First-principles data

Crystal	Space group	Case	Theory	Remark	ΔE_sub [eV]
ordered ZnS0.25Se0.25Te0.5	No. 160	selenium-site bromine (Br_Se) (site 2 of 2), substitution level 1/6	DFT (PBEsol)	-	1.20
BaPtSn3	No. 107	tin-site gallium (Ga_Sn) (8-fold site), substitution level 1/15	PET-MAD-S 1.6 (machine-learned potential)	-	-0.05
Y8P3Te4Se	No. 166	yttrium-site zirconium (Zr_Y) (next to 3 P and 3 Te), substitution level 1/16	PET-MAD-S 1.6 (machine-learned potential)	-	1.02
Ta2Nb3C2N3	No. 156	carbon-site phosphorus (P_C) (next to 6 Ta), substitution level 1/8	DFT (r2SCAN)	-	0.67
SrHf3As4	No. 194	hafnium-site zirconium (Zr_Hf) (site 2 of 2), substitution level 1/18	DFT (r2SCAN)	-	-0.34
MoO3	No. 52	oxygen-site nitrogen (N_O) (next to 2 Mo), substitution level 1/24	DFT-LDA	doubtful: it includes the strain energy of another functional's geometry	4.65
ordered Ga0.75Al0.25As	No. 156	arsenic-site silicon (Si_As) (site 1 of 4), substitution level 1/16	DFT (r2SCAN)	-	1.58
Y3TiFe8	No. 8	iron-site nickel (Ni_Fe) (site 2 of 4), substitution level 1/24	PET-OMat-S (machine-learned potential)	-	-0.53
MnCoSn4	C2/m	Ni substituting for Co, 1 in 4	vdW-DF2	doubtful: it includes the strain energy of another functional's geometry	-0.34
1T-ZrTe2	P-3m1	Rh substituting for Zr, 1 in 9	rev-vdW-DF2	-	2.31
Zr6NbAu	No. 12	gold-site indium (In_Au), substitution level 1/4	PET-MAD-S 1.6 (machine-learned potential)	-	0.31
BaCuSi	No. 198	barium-site strontium (Sr_Ba), substitution level 1/8	DFT (r2SCAN)	-	0.02
CrSnO2	R-3m	S substituting for O, 1 in 14	r2SCAN+rVV10	doubtful: it includes the strain energy of another functional's geometry	3.09
Zr4PtGa3	Pmm2	Au substituting for Pt, 1 in 4	hybrid DFT (HSE06)	-	1.32
La2Cu2O5	No. 55	lanthanum-site calcium (Ca_La), substitution level 1/8	MACE-MPA-0 (machine-learned potential)	-	1.91
ZrSiC2	No. 156	zirconium-site indium (In_Zr), substitution level 1/9	WC	doubtful: it includes the strain energy of another functional's geometry	2.87
WO3	No. 113	tungsten-site iridium (Ir_W), substitution level 1/8	optB88-vdW	doubtful: it includes the strain energy of another functional's geometry	7.61
Ti2C	No. 166	carbon-site phosphorus (P_C), substitution level 1/12	DFT (r2SCAN)	-	0.74
Co2Al5	P63/mmc	Sn substituting for Co (12-fold site), 1 in 8	AM05	doubtful: it includes the strain energy of another functional's geometry	4.11
Hg3Se2Te	Pmm2	Sb substituting for Te, 1 in 4	mBEEF	-	0.89
Mg2HfSnO6	No. 146	hafnium-site lutetium (Lu_Hf), substitution level 1/4	hybrid DFT (HSE06)	doubtful: the cell isn't fully relaxed	4.00
Hf2PtAl2	No. 127	aluminum-site gallium (Ga_Al), substitution level 1/16	DFT (r2SCAN)	-	-0.09
MAX-phase Ta2GaC	-	tantalum-site cobalt (Co_Ta), substitution level 1/16	DFT-LDA	doubtful: it includes the strain energy of another functional's geometry	1.91
La8AsTe4S3	R-3m	O substituting for S, 1 in 6	mBEEF	-	-0.38